crystal  space group  case  method  remark  result
TaNbC2  R-3m  +1.5% biaxial strain in the (0001) plane  r²SCAN+D3(BJ)  -  cell volume per atom 11.3 A^3/atom
Nb₉Os₄Fe₂  Cmm2  -  PBE  -  formation energy -0.16 eV/atom
CsKH₆SnO₆  R3  -  PBE  -  electron band mass 0.44 mₑ
AgZr₂  Cmmm  -  PBE  -  ρ 7.654 g/cc; mean nearest-neighbor separation 3.031 angstrom; lattice parameter a 4.344 angstrom; b 13.27 angstrom; c 4.370 angstrom
Ga₄Se₃S  P3m1  -  r²SCAN+D3(BJ)  -  lattice parameter a 3.711 angstrom; c 31.83 angstrom; ρ 4.793 g/cc; mean nearest-neighbor separation 2.419 angstrom
Zn₄TeSe₃  P4̄3m  -  PBEsol  -  cell volume per atom 23.8 A^3/atom
AlNbO₄  P4̄m2  -  PET-MAD-S 1.6 (machine-learned potential)  -  cell volume per atom 9.9 A^3/atom
Fe9Ga2Al  I4/mmm  -  PET-OMat-S (machine-learned potential)  -  cell volume per atom 11.8 A^3/atom
IrCu3  I4/mmm  -  PBEsol  -  cell volume per atom 12.2 A^3/atom
LaFe₂P₂  I4/mmm  -  revPBE  -  density of states within about 0.2 eV of the Fermi energy 0.733 states/eV per atom
Pd₃Ni₃Si₂  Pmmm  -  SevenNet-l3i5 (machine-learned potential)  -  cell volume per atom 12.8 A^3/atom
Ni2PdSn  Fm-3m  on the lattice of Ni2CuSn  PBEsol  -  density of states within about 0.2 eV of the Fermi energy 0.546 states/eV per atom; average vF 6.061 10⁵ m/s; largest single-site spin moment (m_max) 0.000 μ_B
WMo₆C₇  P6̄m2  biaxial ε∥ = +1.6%, (112̄0) plane  MACE-MPA-0 (machine-learned potential)  -  cell volume per atom 10.5 A^3/atom
CuGaAl  Pmmm  -  PET-OMAD-S (machine-learned potential)  without LO-TO splitting  highest-frequency Γ mode without LO–TO splitting 333 cm^-1
MnN  Fm3̄m  -  r2SCAN  not the ground state  magnetization M 1.67 μB per atom
SnSi3Ge4  P3m1  -  GFN1-xTB (tight binding)  -  cell volume per atom 24.3 A^3/atom